Calculated properties

At the r2SCAN+rVV10//PBE0-D3(BJ) level, the gas-phase reaction cyclo[C(CH2CH3)CH2CH2CH2CH2CH] → cyclo[C(CH2CH3)CHCH2CH2CHCH] + H2 (remark: the same calculation in ωB97M-V missed its lab check on main-group barriers) shows an enthalpy of activation at 298 K for a single step of 233.8 kJ mol⁻¹.

At the BEEF-vdW on rescaled rev-vdW-DF2 geometries level, Al/Sc-terminated Al3Sc(111) with one Al atom 2.5 Å below the surface replaced by S (remark: the same calculation in rev-vdW-DF2 missed its lab check on pure metals) shows an E_sub (S from H2S(g) − H2(g), Al to Al(s)) of -0.04 eV and a segregation energy relative to the equivalent site 4.9 Å below the surface (negative if this site is favored) of -0.40 eV.

At the r2SCAN+rVV10 level, benzaldehyde adsorbed on hydroxylated monoclinic HfO2(-111), with 2.3 terminal OH and 2.3 bridging OH per nm² (coverage 0.76 per nm², intact) (remark: not checked against measurements) shows an E_slab+ads − E_slab − E_ads,free of -1.47 eV.

At the HSE06 level, the Fe_i defect in c-silicon (net spin moment: 3 μB for charge +1, 2 μB for charge 0) (remark: this level is far from its measurements) shows a configuration coordinate displacement ΔQ for the +1/0 transition of 1.09 amu^½ Å and a max. atomic displacement, +1/0 of 0.10 Å.

At the HSE06 (partly with r2SCAN force constants) + T-matrix and Boltzmann transport level, the Li_i defect in wurtzite aluminum nitride (space group P6_3mc, #186) (defects of charge +1, no scattering by free electrons or holes, mean over crystal directions) (remark: the same calculation in r2SCAN missed its lab check on dopants that give free carriers; the defect's scattering is probably a little low) shows a lattice contribution to the thermal conductivity at 300 K with 1 × 10¹⁷ defects per cm³ of 340 W/m·K, a lattice thermal conductivity κL (300 K, 1e18 defects/cm³) of 338 W/m·K, a phononic thermal conductivity at 300 K with 1 × 10¹⁹ defects per cubic centimetre of 322 W/m·K, a lattice thermal conductivity at 300 K for a defect concentration of 1 × 10²⁰ cm⁻³ of 241 W/m·K and a lattice thermal conductivity κL (300 K, 1e21 defects/cm³) of 121 W/m·K.

At the harmonic transition-state theory on rev-vdW-DF2 level, the reaction Ni(acac)2* → Ni(CH3C(O)CHC(CH2)O)(acac)* + H* on Si-terminated NiSi2(111) (acac: acetylacetonate) (remark: this method missed its lab check on barriers; a lower path, on which other bonds change too, may exist; the barrier may be too low, as DFT didn't follow the whole path) shows a log10 of the rate constant of the forward reaction in s⁻¹ at 200 °C of -0.2, a log10 of the rate constant of the forward reaction in s⁻¹ at 300 °C of 1.6, a log10 of the rate constant of the forward reaction in s⁻¹ at 400 °C of 2.9, a base-10 logarithm of the per-site reverse rate constant in s⁻¹ at 300 °C and unit coverages of -6.8 and a log10 of the reactive sticking probability at 300 °C of -1.3.

At the harmonic transition-state theory on optB88-vdW//rev-vdW-DF2 level, the reaction CCN* → C2* + N* on Al-terminated Al3Ti(110) (remark: the same calculation in rev-vdW-DF2 missed its lab check on barriers) shows a log10 of the rate constant of the forward reaction in s⁻¹ at 200 °C of -1.6, a log10 of the rate constant of the forward reaction in s⁻¹ at 300 °C of 1.0, a log10 of the rate constant of the forward reaction in s⁻¹ at 400 °C of 2.8 and a base-10 logarithm of the per-site reverse rate constant in s⁻¹ at 300 °C and unit coverages of 1.1.

According to PBE0-D3(BJ)/SMD//B3LYP-D4, the aqueous reaction HF + Sc(OH)2(OSc(OH)2(H2O))(H2O) → ScF(OH)2(H2O) + Sc(OH)3(H2O) (undissociated molecules at 1 mol/L in pure water, no explicit solvent) (remark: checked against only a few measurements; the continuum hydrates HF too weakly) has a Gibbs free energy of reaction at 25 °C of -24.0 kJ mol⁻¹.